DFT results

crystal	space group	method	result
intermetallic InGa8Al2	C2/m	r²SCAN	indium 5s density of states at the Fermi energy per eV per indium atom 0.078; indium 5p density of states at the Fermi energy per eV per indium atom 0.21; gallium 4s density of states at the Fermi energy per eV per gallium atom 0.091; gallium 4p density of states at the Fermi energy per eV per gallium atom 0.25; aluminum 3p density of states at the Fermi energy per eV per aluminum atom 0.22
Pt4Ag	Immm	r²SCAN	platinum 5d density of states at the Fermi energy per eV per platinum atom 1.37; silver 4d density of states at the Fermi energy per eV per silver atom 0.17
SrCu2Zn4	I4/mmm	r²SCAN	strontium 4d density of states at the Fermi energy per eV per strontium atom 0.56; copper 3d density of states at the Fermi energy per eV per copper atom 0.082; zinc 3d density of states at the Fermi energy per eV per zinc atom 0.006
gold tin antimonide (Au4SnSb3)	Pm-3m	r²SCAN	gold 5d density of states at the Fermi energy per eV per gold atom 0.11; tin 5s density of states at the Fermi energy per eV per tin atom 0.052; tin 5p density of states at the Fermi energy per eV per tin atom 0.57; antimony 5s density of states at the Fermi energy per eV per antimony atom 0.045; antimony 5p density of states at the Fermi energy per eV per antimony atom 0.57